First-principles data

According to GAM, VCoSiGe (P21/m, no. 11) (2/2 superlattice) has a N(E) within ~0.4 eV of EF of 0.765 states/eV per atom.
According to HSE03, SrFeCoP2 (I-4m2) has a V/N of 16 A^3/atom.
At the PET-OMAD-S (machine-learned potential) level, greenockite (CdS) shows a bulk modulus of 60 GPa. Experiment gives CdS (P63mc) a bulk modulus of 62 GPa (wurtzite, 298 K).
According to HSEsol, ordered Cs0.5Rb0.5MgSb (P4mm, no. 99) has a theoretical band gap of 1.5 eV.